Calculated properties

C13H16F3NO in P-1 / r2SCAN+rVV10 / dE_g/dP: -165 meV/GPa / calculated volume deformation potential of the band gap aV: 1.43 eV / calculated aV (lowest direct gap): 1.43 eV / bulk modulus (K): 8.7 GPa
AgLaSbO in P4/nmm, #129 / r2SCAN / unscreened Drude plasma energy: 3.54 eV / lowest of the three principal unscreened plasma energies: 0.53 eV / ħω of the lowest plasmon: 1.92 eV / spectral width of the transmission window above the plasmon: 0.54 eV / opaque-surface solar absorptance α_sol: 58 % / luminous transmittance of a 10 nm thick film: 85 %
VCr4Al in P4/mmm / r2SCAN / slope of ln(magnetic moment) vs. ln(volume): 1.89 / bulk modulus (K): 114 GPa
CaB2TeO6 in R-3, #148 / r2SCAN shifted to the HSE06 gap / static refractive index n(0): 2.02 / ε_inf: 4.07 / refractive index at a wavelength of 589 nm: 2.09 / static electronic birefringence: 0.125 / optical birefringence at 589 nm: 0.152 / Abbe value: 20
C7H3N2O6Rb in C2/c / r2SCAN+rVV10 / N quadrupolar coupling magnitude: 1.17 MHz / highest NQR transition frequency for N: 0.893 MHz
IrRuB2 in P-6m2, #187 / r2SCAN / 400–700 nm absorption cross section per volume of a sphere in water in the small-particle limit: 13 μm²/μm³ / 700–1350 nm absorption cross section per volume of a sphere in water in the small-particle limit: 7.4 μm²/μm³
NaMoS2O8 in P-3, #147 / r2SCAN+U / saturation magnetic polarisation Js: 0.23 T
Ag2InSnCl8 in P2/m / r2SCAN+rVV10 / DOS at EF with SOC: 0.27 per eV per atom
La9B3C6I5 in Pmmn, #59 / r2SCAN / occupied C 2p band center relative to the Fermi level: -3.50 eV / per-atom electron population of the occupied I(5p) states: 5.2 / occupied I 5p band center relative to the Fermi level: -5.15 eV
quaternary Heusler AlCoFeV in F-43m, #216 / r2SCAN / bulk modulus B: 181 GPa
Ra2TeF2 in I4/mmm, #139 / r2SCAN+rVV10 / effective mass of holes in the a–b plane: 0.59 m0
AlMg6O8 in Fm-3m, #225 / r2SCAN / slope of ln(magnetic moment) vs. ln(volume): 0.45 / bulk modulus (K): 150 GPa
V3P4O16 in P2_1/c, #14 / r2SCAN+U / net magnetic moment μ: 0.13 μB per atom
LaZn2In in Cmcm / r2SCAN / Zn–Zn nearest-neighbor distance: 2.53 Å / minimum zinc–indium bond distance d_min: 2.88 Å / minimum lanthanum–zinc bond distance d_min: 3.18 Å
ZnLiI3 in P-1, #2 / r2SCAN+rVV10 / electron effective mass parallel to the layers: 0.70 m0 / m*_DOS (electrons): 1.2 m0 / conduction band effective density of states Nc at 300 K: 3.2e+19 cm⁻³ / splitting between the lowest and second-lowest conduction bands: 0.50 eV / mh: 1.5 m0 / effective hole mass in the layer plane: 3.0 m0
weberite-type Ag2MgCrF7 in Imma / r2SCAN+U / C11: 144 GPa / C12: 70.0 GPa / C13: 56.3 GPa / C22: 120 GPa / C23: 63.2 GPa / C33: 103 GPa
PaS2O8F in P-3m1, #164 / r2SCAN / per-atom electron population of the occupied Pa(6d) states: 1.5 / DOS-weighted average of E − E_VBM over occupied Pa 6d states: -5.53 eV / per-atom electron population of the occupied Pa(5f) states: 1.4 / DOS-weighted average of E − E_VBM over occupied Pa 5f states: -3.13 eV / per-atom electron population of the occupied S(3p) states: 1.2 / DOS-weighted average of E − E_VBM over occupied S 3p states: -6.17 eV
CuIrRh6 in P4/mmm, #123 / r2SCAN / per-atom electron population of the occupied Rh(4d) states: 8.2 / occupied Rh 4d band center relative to the Fermi level: -3.01 eV / per-atom electron population of the occupied Ir(5d) states: 7.7 / occupied Ir 5d band center relative to the Fermi level: -3.85 eV / per-atom electron population of the occupied Cu(3d) states: 9.7 / occupied Cu 3d band center relative to the Fermi level: -2.70 eV
FeKF4 in Cmcm, #63 / r2SCAN+U / E(VB) − E(VB−1) in the spin channel of the valence-band maximum: 0.00 eV
MgLa4 in I4/m, #87 / r2SCAN / plasma energy ħω_p: 3.42 eV / root-mean-square Fermi velocity: 3.57 ×10⁵ m/s / ρλ: 15.7 ×10⁻¹⁶ Ω m² / minimum plasma frequency: 3.24 eV / highest plasma frequency ωp in any direction: 3.76 eV / electrical resistivity times electron mean free path (ρ·λ) for transport along the best axis: 13.1 ×10⁻¹⁶ Ω m²
Cd5AuLi6 in Immm, #71 / r2SCAN / resistivity–mean free path product along the worst axis: 11.9 ×10⁻¹⁶ Ω m²
Ho4RhCd in F-43m / r2SCAN / bulk modulus B: 64 GPa
SrYO(BO3) in Pnma / r2SCAN / principal component of the electric field gradient at the strontium site: -8.89 ×10²¹ V/m² / (Vxx − Vyy)/Vzz at the Sr site: 0.36 / Sr quadrupolar coupling magnitude: 65.5 MHz / highest NQR transition frequency for Sr: 10.8 MHz / principal component of the electric field gradient at the yttrium site: 11.4 ×10²¹ V/m² / (Vxx − Vyy)/Vzz at the Y site: 0.16
Ca2AgAl4Si3 in P-4m2 / r2SCAN / absorptive part of the interband relative permittivity at 0.5 eV: 49 / absorptive part of the interband relative permittivity at 0.75 eV: 26 / absorptive part of the interband relative permittivity at 1 eV: 20 / absorptive part of the interband relative permittivity at 1.25 eV: 17 / absorptive part of the interband relative permittivity at 1.5 eV: 24 / absorptive part of the interband relative permittivity at 2 eV: 20
Ti6CoCu in I4/mmm / r2SCAN / modulus of rigidity: 59.1 GPa / Young's modulus: 154 GPa / transverse contraction ratio: 0.30 / density ρ: 5.50 g cm⁻³ / bulk modulus (K): 127 GPa / universal anisotropic index: 1.0
PtPdMg in Pnma, #62 / r2SCAN / minimum magnesium–palladium bond distance d_min: 2.70 Å / Pt–Pt nearest-neighbor distance: 2.73 Å
NiCrO4 in C2/m / r2SCAN+U / m*_DOS (electrons): 4.4 m0 / conduction band effective density of states Nc at 300 K: 2.3e+20 cm⁻³ / spacing of the two lowest conduction bands in the spin channel of the CBM: 0.04 eV / energy offset to the CBM of the other spin channel: 0.02 eV / mh: 5.0 m0 / hole DOS mass mdh: 4.1 m0
Ca2MgTeO6 in C2/m / r2SCAN shifted to the HSE06 gap / energy at which direct absorption first reaches 1 per micrometre: 5.58 eV / calculated absorption onset relative to the band gap: 0.55 eV / energy at which direct absorption first reaches 10 per micrometre: 5.98 eV / optical absorption coefficient for vertical transitions at a wavelength of 589 nm: 0.00 per μm / maximum theoretical PV efficiency for a 0.5-micrometer-thick absorber (direct absorption only): 0.0 %
Co4Y3 in Immm, #71 / r2SCAN / Co–Co nearest-neighbor distance: 2.24 Å / minimum yttrium–cobalt bond distance d_min: 2.87 Å
Al9IrSr in P6_3/mmc, #194 / r2SCAN / 400–700 nm absorption cross section per volume of a sphere in water in the small-particle limit: 10 μm²/μm³ / 700–1350 nm absorption cross section per volume of a sphere in water in the small-particle limit: 3.5 μm²/μm³
Al3MgY2 in P6_3/mmc, #194 / r2SCAN / 400–700 nm absorption cross section per volume of a sphere in water in the small-particle limit: 13 μm²/μm³ / 700–1350 nm absorption cross section per volume of a sphere in water in the small-particle limit: 5.3 μm²/μm³
Pu2HgLiO8 in Cmmm, #65 / r2SCAN+U / mean atoms-in-molecules (AIM) charge on Li: 0.93 e / mean atoms-in-molecules (AIM) charge on Hg: 1.16 e / mean atoms-in-molecules (AIM) charge on Pu: 2.75 e / mean atoms-in-molecules (AIM) charge on O: -0.95 e